Calculated properties

compound	system	theory	remark	−kB d ln k_des/d(1/T) of the gaseous product at 250 °C [eV]	log10 of the desorption rate constant of the gaseous product in s⁻¹ at 250 °C
methylated a-SiO2 slab modeling SiOCH, bearing 2.8 Si-CH3 groups and 1.4 OH groups per nm²	reaction O-H* + Ru(EtCp)(NC4H4) → O-Ru(EtCp)* + pyrrole (Ru(EtCp)(NC4H4) = (ethylcyclopentadienyl)(pyrrolyl)ruthenium) at a full inhibitor layer of (dimethylamino)trimethylsilane (bound by SiMe3(NMe2) + H* → SiC3H9* + C2H7N; 0.7 per nm²), 1.45 nm² supercell, gas pressure 10 Pa	transition-state theory on HSE06-D3(BJ)//r2SCAN+rVV10	not checked against measurements; one patch of a glass that a learned potential made; the slab may have a lower form; with estimated vibrations	0.80	9.7